Computed values

Calculations on Mg2NiO8Ta2 in No. 15 with r2SCAN+U yield an effective DOS N_v (T = 300 K) of 1.6e+20 cm^-3, a valence-band separation E_v1 − E_v2 within the VBM spin channel of 0.07 eV and a splitting between the highest spin-up and highest spin-down valence states of 0.38 eV.
With DFT (r2SCAN), we obtain for Ce3Hf2ZrP6 in C2/m a J_s of 0.12 T and a spin polarization at E_F of 44 %.
Calculations on Mo3Cr in Fm-3m with DFT (r2SCAN) yield a J_s of 0.064 T and a spin polarization at E_F of -7 %.
Calculations on Al6MgRu5 in No. 71 with DFT (r2SCAN) yield a Re ε_r at 633 nm wavelength of 0.52 and an ε_2 at 633 nm of 21.
Calculations on Cu2MgSnTe4 in I-4 with r2SCAN+rVV10 yield a conduction-band effective mass of 0.23 m0.
With DFT (r2SCAN), we obtain for ZrCuGaAl in Pmmm a shortest Cu–Al distance of 2.81 Å and a shortest Zr–Ga distance of 2.81 Å.
With DFT (r2SCAN), we obtain for Cd2La3O14Sb3 in No. 166 an electron DOS mass m_de of 0.38 m0, an effective density of states in the conduction band at 300 K of 5.9e+18 cm^-3, a gap to the next-higher conduction band of 1.84 eV, a hole effective mass of 2.0 m0, a hole DOS effective mass of 3.7 m0 and an effective DOS N_v (T = 300 K) of 1.8e+20 cm^-3.
Calculations on Cu3Ag in C2/m with DFT (r2SCAN) yield a formation energy per atom of 0.09 eV per atom.
Calculations on Fe4Rh4Pt5 in I4/m with DFT (r2SCAN) yield a Fe-site μ_spin magnitude (incl. SOC) of 3.41 Bohr magnetons, a Rh-site μ_spin magnitude (incl. SOC) of 0.78 Bohr magnetons, a Pt-site μ_spin magnitude (incl. SOC) of 0.38 Bohr magnetons and a net spin magnetisation including spin-orbit coupling of 18.17 μB per formula unit.
Calculations on Cm2SeF4 in No. 166 with DFT (r2SCAN) yield a Cm spin moment magnitude (with SOC) of 6.29 Bohr magnetons.
With DFT (r2SCAN), we obtain for Ca2Ge2Pt in No. 12 a volume per atom of 21.7 Å³/atom.
With DFT (r2SCAN), we obtain for BaRhGa2 in Pmmn an average partial charge on barium by Bader partitioning of 1.17 e, an average partial charge on rhodium by Bader partitioning of -1.11 e and an average partial charge on gallium by Bader partitioning of -0.03 e.
With r2SCAN+rVV10 shifted to the HSE06 gap, we obtain for C9H12N4O in No. 2 a long-wavelength index of refraction of 1.73, an optical dielectric constant of 2.98, a refractive index at 589 nm of 1.76, an optical anisotropy Δn in the long-wavelength limit of 0.317, a birefringence at a wavelength of 589 nm of 0.354 and an Abbe number V_d of 29.
Calculations on F6GaInMn in No. 149 with r2SCAN+U yield a K/G of 3.38, a longitudinal sound velocity of 3.67 km/s, a S-wave velocity V_S of 1.69 km/s, an average sound velocity of 1.90 km/s, a Debye characteristic temperature of 222 K and a minimum lattice thermal conductivity of 0.60 W/(m·K).
With DFT (r2SCAN), we obtain for BaCa2O3 in No. 164 a rigidity modulus of 58.4 GPa, a Young's modulus of 146 GPa, a negative ratio of transverse to axial strain of 0.25, a ρ of 4.58 g cm⁻³, a K of 97.5 GPa and a universal elastic anisotropy (A_U) of 0.04.
With DFT (r2SCAN), we obtain for GeNi2Ti in No. 194 an intensity reflection coefficient at 450 nm of 55 %, an intensity reflection coefficient at 550 nm of 55 %, an intensity reflection coefficient at 633 nm of 51 % and an intensity reflection coefficient at 650 nm of 49 %.
Calculations on Cs4Mo3O20U3 in No. 1 with DFT (r2SCAN) yield an electron DOS mass m_de of 27 m0, an effective density of states in the conduction band at 300 K of 3.5e+21 cm^-3, a gap to the next-higher conduction band of 0.01 eV, a hole effective mass of 11 m0, a hole DOS effective mass of 8.5 m0 and an effective DOS N_v (T = 300 K) of 6.3e+20 cm^-3.
With DFT (r2SCAN), we obtain for Ga3RuY10 in No. 194 an average partial charge on ruthenium by Bader partitioning of -3.12 e and an average partial charge on gallium by Bader partitioning of -2.09 e.
Calculations on Ni3O4 in No. 227 with r2SCAN+U yield a volume dependence of the magnetic moment, ∂ln m/∂ln V of 0.67 and a K of 198 GPa.
With DFT (r2SCAN), we obtain for Mg3Pt12Y in No. 123 a L* of 83, a color coordinate a* of -5, a CIELAB b* (+ yellow, − blue) of -3 and a C* (CIELAB color) of 6.
With DFT (r2SCAN), we obtain for ScY3Zn2 in No. 123 a site-projected magnetic moment of Sc of 0.76 Bohr magnetons.
Calculations on BaFeO8Se2 in No. 2 with r2SCAN+U yield a n(Ba 5p) per atom summed over filled states of 6.0, a VBM-referenced center of mass of the occupied Ba 5p partial DOS of -12.34 eV, a n(Fe 3d) per atom summed over filled states of 6.1, a VBM-referenced center of mass of the occupied Fe 3d partial DOS of -3.32 eV, a n(Se 4p) per atom summed over filled states of 1.4 and a VBM-referenced center of mass of the occupied Se 4p partial DOS of -7.35 eV.
With DFT (r2SCAN), we obtain for AgCuHf in No. 129 a n(Hf 5d) per atom summed over filled states of 3.3, a centroid of the occupied Hf 5d PDOS (E_F = 0) of -2.72 eV, a n(Cu 3d) per atom summed over filled states of 9.6, a centroid of the occupied Cu 3d PDOS (E_F = 0) of -3.93 eV, a n(Ag 4d) per atom summed over filled states of 9.7 and a centroid of the occupied Ag 4d PDOS (E_F = 0) of -5.84 eV.
With DFT (r2SCAN), we obtain for AgPd2Y6 in No. 71 a n(Y 4d) per atom summed over filled states of 2.0, a centroid of the occupied Y 4d PDOS (E_F = 0) of -1.43 eV, a n(Pd 4d) per atom summed over filled states of 9.3, a centroid of the occupied Pd 4d PDOS (E_F = 0) of -3.71 eV, a n(Ag 4d) per atom summed over filled states of 9.7 and a centroid of the occupied Ag 4d PDOS (E_F = 0) of -4.90 eV.